Calculated properties

## AgBiCl4, sheet
PET-OMat-S (machine-learned potential) results
wavenumber of the lowest-lying optical phonon at the Brillouin zone centre (negative if imaginary): 21.13 1/cm

## Co2PBr (P-6m2), -1.5% biaxial strain in the (0001) plane
MACE-MPA-0 (machine-learned potential) results
wavenumber of the lowest-lying optical phonon at the Brillouin zone centre (negative if imaginary): 57.61 1/cm

## Fe2Pd3 intermetallic (I4/mmm)
PET-OMat-S (machine-learned potential) results
wavenumber of the lowest-lying optical phonon at the Brillouin zone centre (negative if imaginary): 96.65 1/cm

## ordered W0.5Mo0.5S2 (P-6m2)
PBE+D3(BJ) results
wavenumber of the lowest-lying optical phonon at the Brillouin zone centre (negative if imaginary): 32.72 1/cm
relative permittivity εr (electronic contribution, averaged over directions): 12.19
long-wavelength refractive index n∞ averaged over polarisation directions: 3.492

## Sr3Zr2HfO9 (strontium zirconium hafnium oxide) (P4/mmm)
SevenNet-l3i5 (machine-learned potential) results
wavenumber of the lowest-lying optical phonon at the Brillouin zone centre (negative if imaginary): -71.66 1/cm

## BaPbTi2O6 (barium lead titanium oxide) (I4mm)
DFT-PBEsol results
wavenumber of the lowest-lying optical phonon at the Brillouin zone centre (negative if imaginary): 57.06 1/cm
relative permittivity εr (electronic contribution, averaged over directions): 6.811
long-wavelength refractive index n∞ averaged over polarisation directions: 2.610
optical anisotropy Δn (ne − no): -0.127

## Al5P4Sb (I-4)
GFN1-xTB (tight binding) results
wavenumber of the lowest-lying optical phonon at the Brillouin zone centre (negative if imaginary): 91.46 1/cm

## SnSi5C4Ge2 (P3m1)
PET-MAD-S 1.6 (machine-learned potential) results
wavenumber of the lowest-lying optical phonon at the Brillouin zone centre (negative if imaginary): 59.66 1/cm

## Co2PdNi4 intermetallic (R-3m)
PET-OMat-S (machine-learned potential) results
wavenumber of the lowest-lying optical phonon at the Brillouin zone centre (negative if imaginary): 60.98 1/cm

## γ-MoC (P-6m2)
DFT-PBE results
wavenumber of the lowest-lying optical phonon at the Brillouin zone centre (negative if imaginary): 516.9 1/cm

## HfNbN2 (P-6m2), -1% uniaxial strain along [11-20]
DFT-PBEsol results
wavenumber of the lowest-lying optical phonon at the Brillouin zone centre (negative if imaginary): 139.8 1/cm

## TiSiO4 (Ima2)
MACE-MPA-0 (machine-learned potential) results
wavenumber of the lowest-lying optical phonon at the Brillouin zone centre (negative if imaginary): -82.14 1/cm

## PTaO4 (Cmmm), [010] axis strained uniaxially by +2%
DFT-PBEsol results
wavenumber of the lowest-lying optical phonon at the Brillouin zone centre (negative if imaginary): 155.7 1/cm

## Fe3Pb (Fm-3m)
MACE-MPA-0 (machine-learned potential) results
wavenumber of the lowest-lying optical phonon at the Brillouin zone centre (negative if imaginary): 122.0 1/cm

## Ge3Sn (P-3m1), -1.6% biaxial strain in the (0001) plane
DFT-PBE results
wavenumber of the lowest-lying optical phonon at the Brillouin zone centre (negative if imaginary): 36.84 1/cm

## BiSbSe2Te (R3m), -1.2% biaxial strain in the (0001) plane
PET-OMAD-S+D3(BJ) (machine-learned potential) results
wavenumber of the lowest-lying optical phonon at the Brillouin zone centre (negative if imaginary): 51.69 1/cm